{"formula": "FrCdAuS2", "sg": "Cmme", "case": "197Au Mössbauer spectrum", "xc": "r2SCAN+rVV10", "quadrupole splitting ΔEQ of Au [mm/s]": -5.82, "Au-site Vzz [×10²¹ V/m²]": -53.5, "EFG asymmetry (Au)": 0.40}
{"formula": "Ni14PtV", "sg": "P4/mmm", "xc": "r2SCAN with spin–orbit coupling", "anisotropy constant K [MJ/m³]": 0.36, "MAE [meV per magnetic atom]": 0.030, "anisotropy field [T]": 1.9, "κ (magnetic hardness)": 1.43, "upper bound on (BH)_max [kJ/m³]": 44}
{"formula": "GeNiS3", "sg": "C2/m", "case": "mobile holes (h⁺)", "xc": "HSE06 with spin–orbit coupling", "peak thermoelectric power factor per relaxation time at 300 K [×10¹⁰ W/(m K² s)]": 7.3}
{"formula": "O7Si2TiY", "sg": "C2", "xc": "r2SCAN+U", "rms atomic displacement of yttrium per Cartesian direction at 0 K [Å]": 0.036, "rms atomic displacement of titanium per Cartesian direction at 0 K [Å]": 0.039, "rms atomic displacement of silicon per Cartesian direction at 0 K [Å]": 0.040, "rms atomic displacement of oxygen per Cartesian direction at 0 K [Å]": 0.056}
{"formula": "NbAs(001) grown on Sc2Si2O7(010)", "xc": "r2SCAN+rVV10", "remark": "this method failed a lab check: work of separation", "work per unit area to separate the interface into two free surfaces [J/m2]": 0.56}
{"formula": "bixbyite diindium trioxide", "case": "interstitial Si atom, defect formation energy minimized over growth conditions", "xc": "r2SCAN with HSE06 band edges", "remark": "further charges may be stable", "formation energy ΔEf with the Fermi level at the center of the bandgap [eV]": -1.42}
{"formula": "BiIrO6Y", "sg": "P-31c", "case": "193Ir nuclear gamma resonance (NGR) spectrum", "xc": "r2SCAN", "quadrupole splitting ΔEQ of Ir [mm/s]": 0.61, "Ir-site Vzz [×10²¹ V/m²]": 3.96, "EFG asymmetry (Ir)": 0.00}
{"formula": "O6Sc2W", "sg": "P42/mnm", "case": "C at the O position, 8j position, fractional coordinates 0.31, 0.31, 0.35, at the defect's most favourable allowed chemical potentials", "xc": "r2SCAN with HSE06 band edges", "remark": "further charges may be stable", "formation energy (charge +2, Fermi level at VBM) [eV]": -0.39}
{"formula": "Dy3Ge13Ir4", "sg": "Pm-3n", "xc": "r2SCAN", "Ir-site Vzz [×10²¹ V/m²]": 5.76, "EFG asymmetry (Ir)": 0.00, "size of the Ir NMR quadrupolar coupling CQ [MHz]": 114, "position of the highest-frequency peak in the iridium NQR spectrum [MHz]": 56.8}
{"formula": "Ca4AuN2", "sg": "Cmcm", "case": "197Au Mössbauer spectrum", "xc": "r2SCAN", "quadrupole splitting ΔEQ of Au [mm/s]": 2.32, "Au-site Vzz [×10²¹ V/m²]": 19.9, "EFG asymmetry (Au)": 0.79}
{"formula": "As4GeTe7", "sg": "P-3m1", "case": "electron carriers", "xc": "r2SCAN with spin–orbit coupling", "remark": "The undoped crystal's own electrons and holes change the coefficient by 10 μV/K or more up to 10¹⁸ per cm³ at 300 K, up to 10¹⁹ at 600 K and up to 10²⁰ at 900 K, and the second set's often at heavier doping and lower temperature too. Those values, of which some even have their sign reversed, hang on the gap, and on giving electrons and holes the same relaxation time. r2SCAN usually makes a gap too narrow", "Seebeck coefficient (1e+18 cm⁻³ doping, 600 K) [μV K⁻¹]": 17, "Seebeck coefficient (1e+19 cm⁻³ doping, 600 K) [μV K⁻¹]": -104}
{"formula": "film of SiC(110) (F-43m) on Bi4Si3O12(110)", "xc": "r2SCAN+rVV10 with HSE06 band edges", "remark": "this method missed its lab check", "band offset CBM(SiC) − CBM(Bi4Si3O12) [eV]": -0.73}
{"formula": "IrNb2S6", "sg": "C2/m", "case": "193Ir nuclear gamma resonance (NGR) spectrum", "xc": "r2SCAN+rVV10", "quadrupole splitting ΔEQ of Ir [mm/s]": 1.74, "Ir-site Vzz [×10²¹ V/m²]": 11.3, "EFG asymmetry (Ir)": 0.11}
{"formula": "Ir3RhY4", "sg": "P4/mmm", "xc": "r2SCAN", "11 component of the elastic stiffness tensor in Voigt notation [GPa]": 200, "12 component of the elastic stiffness tensor in Voigt notation [GPa]": 90.0, "13 component of the elastic stiffness tensor in Voigt notation [GPa]": 110, "33 component of the elastic stiffness tensor in Voigt notation [GPa]": 171, "44 component of the elastic stiffness tensor in Voigt notation [GPa]": 51.2, "66 component of the elastic stiffness tensor in Voigt notation [GPa]": 38.9}
{"formula": "P10Zn7", "sg": "Fdd2", "case": "electron carriers", "xc": "r2SCAN with spin–orbit coupling", "Seebeck coefficient (1e+21 cm⁻³ doping, 600 K) [μV K⁻¹]": -82}
{"formula": "Sr2Bi2O2Te3", "sg": "C2/m", "case": "neutral Sr vacancy, Sr-rich", "xc": "r2SCAN+rVV10", "remark": "ends as Bi on Sr's site beside a vacancy of Bi", "change in total magnetic moment [μ_B]": 0.0}